First-principles data

Si–Si bond rupture on H₂O attack in aqueous medium (silicon represented by the cluster SiH(SiH$_3$)$_2$–SiH$_3$), 6 further explicit waters, in pure water, associative path
functional: LC-ωPBE-D3(BJ)/SMD//B3LYP-D4
remark: this method missed its lab check
ΔG(separated reactants → reactant complex) at 25 °C: 16.3 kJ mol⁻¹
ΔG of the adduct intermediate with respect to the separate reactants at 25 °C: 110.6 kJ mol⁻¹
Gibbs energy ΔG of the second TS (silicon–silicon bond cleavage and hydrogen transfer) relative to the separate reactants at 25 °C: 149.5 kJ mol⁻¹
Gibbs free energy change from the separated reactants to the product complex at 25 °C: -21.3 kJ mol⁻¹

the aqueous cleavage of the Si-O bond of Si(NH2)(OH)2-OSiH3 (a cluster model of silicon oxynitride) by H2PO4⁻, 3 further explicit waters, etchant at 1 mol/L, associative path
functional: r²SCAN-D4/SMD//B3LYP-D4
remark: this method missed its lab check
ΔG(separated reactants → reactant complex) at 25 °C: 1.2 kJ mol⁻¹
ΔG$_{TS1}$ referenced to the separate reactants (Si–O bond making and H transfer, T = 25 °C): 14.6 kJ mol⁻¹
ΔG of the adduct intermediate with respect to the separate reactants at 25 °C: -41.2 kJ mol⁻¹
G$_{rel}$ of transition state 2 (H transfer and Si–O bond rupture, 25 °C, zero at the isolated reactants): 28.8 kJ mol⁻¹
Gibbs free energy change from the separated reactants to the product complex at 25 °C: 14.5 kJ mol⁻¹

edge-site SiH(OH)-Si bond of a Si10 cluster model of H-terminated Si(100), oxidized in water by a H$_2$O$_2$ + HF mixture, 3 further explicit waters, etchant at 1 mol/L, its parts already together, multistep oxidation
functional: ωB97M-V/C-PCM//B3LYP-D4
remark: this method missed its lab check
ΔG(separated reactants → reactant complex) at 25 °C: 20.8 kJ mol⁻¹
ΔG(separated reactants → TS1) for Si-O formation with 5 H transfers at 25 °C: 67.1 kJ mol⁻¹
ΔG of the adduct intermediate with respect to the separate reactants at 25 °C: 36.0 kJ mol⁻¹
free energy of the second transition state (formation of the Si-O bond, cleavage of the Si-Si and O-O bonds and 3 hydrogen transfers) with respect to the isolated reactants at 25 °C: 75.2 kJ mol⁻¹
Gibbs free energy change from the separated reactants to the product complex at 25 °C: -487.8 kJ mol⁻¹

attack of H$_2$O$_2$ on the oxidized tin nitride surface model SnF$_3$-NHSn(OH)$_3$ in water that cleaves Sn–N and leaves O–O intact, 3 further explicit waters, etchant at 1 mol/L, a path on which the metal first binds the new group
functional: ωB97M-V/C-PCM//B3LYP-D4
remark: this method missed its lab check; includes the metal's uptake of water; the metal may hold too few waters; forms with a further bridge, which can be much lower, were left out
ΔG(separated reactants → reactant complex) at 25 °C: -167.2 kJ mol⁻¹
relative Gibbs energy of TS1 (Sn-O formation, 25 °C, separated reactants taken as zero): -126.9 kJ mol⁻¹
G(first intermediate) − G(separated reactants) at 25 °C (intermediate with the bond intact and a new non-water group on the metal): -177.5 kJ mol⁻¹
ΔG of TS2 vs. separated reactants (H transfer, 25 °C): -149.4 kJ mol⁻¹
G(INT2) − G(separated reactants) at 25 °C (bond intact, new non-aqua ligand on the metal): -172.7 kJ mol⁻¹
Gibbs energy ΔG of the Sn–N bond-breaking transition state TS3 at 25 °C referenced to infinitely separated reactants: -90.9 kJ mol⁻¹